formula & space group & functional & result \\
\hline
Li4Co2OF7 & Pc & r2SCAN+U & n(Co 3d) per atom summed over filled states 7.0; centre of gravity of the occupied Co 3d states with respect to the top of the valence band -3.35 eV; n(O 2p) per atom summed over filled states 5.1; centre of gravity of the occupied O 2p states with respect to the top of the valence band -2.46 eV; n(F 2p) per atom summed over filled states 5.8; centre of gravity of the occupied F 2p states with respect to the top of the valence band -3.92 eV \\
tetragonal CuAuSn & I4/mmm & r2SCAN meta-GGA & n(Sn 5p) per atom summed over filled states 2.8; mean energy of the filled tin 5p states measured from the Fermi level -3.63 eV \\
LiSrRuF6 & P312 & r2SCAN meta-GGA & n(Ru 4d) per atom summed over filled states 6.0; centre of gravity of the occupied Ru 4d states with respect to the top of the valence band -2.36 eV; n(F 2p) per atom summed over filled states 5.7; centre of gravity of the occupied F 2p states with respect to the top of the valence band -5.32 eV \\
cubic Y$_7$In & Fm$\bar{3}$m & r2SCAN meta-GGA & n(Y 4d) per atom summed over filled states 2.0; mean energy of the filled yttrium 4d states measured from the Fermi level -0.91 eV; n(In 5s) per atom summed over filled states 1.2; mean energy of the filled indium 5s states measured from the Fermi level -5.46 eV; n(In 5p) per atom summed over filled states 2.6; mean energy of the filled indium 5p states measured from the Fermi level -1.59 eV \\